{"compound": "AgCu₂Sb₄", "space_group": "#166", "method": "HISS", "calculated energy band gap [eV]": 0.00}
{"compound": "HgZn₅Te₆", "space_group": "#156", "method": "HSE06@PBE", "calculated energy band gap [eV]": 1.22}